DFT results

RPBE//rev-vdW-DF2 gives the reaction Ni(CH2CHCH2)(Cp)* → Ni(CH2CHCH)(Cp)* + H* on Ni/Si-terminated NiSi(111) precovered with 2.6 N(CH3)2 per nm² (in-plane cell area 1.16 nm²) (remark: the layer rearranges into a higher form than its reference, and a lower one may exist; the barrier may be too low, as DFT didn't follow the whole path; the reactant is unbound in this method, so this means little) an energy barrier for the surface reaction from the adsorbed initial state of 1.08 eV.
RPBE//rev-vdW-DF2 gives the reaction Mo((CH3)3CN)2* → Mo((CH3)3CN)* + (CH3)3CN* on Mo/N-terminated β-Mo2N(001) (remark: the program warned about an electronic state) an energy barrier for the surface reaction from the adsorbed initial state of 1.78 eV.
r2SCAN+rVV10//rev-vdW-DF2 predicts that Mo((CH3)3CN)2(N(CH3)2)2* → Mo((CH3)3CN)(N(CH3)2)2* + (CH3)3CN* on Mo(321) at an O precoverage of 7.8 nm⁻² (in-plane cell area 1.67 nm²) (remark: the same calculation in rev-vdW-DF2 missed its lab check on clean surfaces' barriers; the layer rearranges into a higher form than its reference, and a lower one may exist; it may split as it lands) has an energy barrier for the surface reaction from the adsorbed initial state of 0.57 eV.
r2SCAN+rVV10//rev-vdW-DF2 gives the reaction Rh(CH2CHCHCH2)(Cp)* → Rh(CH2CHCHCH)(Cp)* + H* on Rh(111) (remark: the same calculation in rev-vdW-DF2 missed its lab check; an adsorbate's ring lies on the surface, and has nearly left its metal; DFT didn't follow the whole path; the slab's lower magnetic state isn't used) an energy barrier for the surface reaction from the adsorbed initial state of 0.57 eV.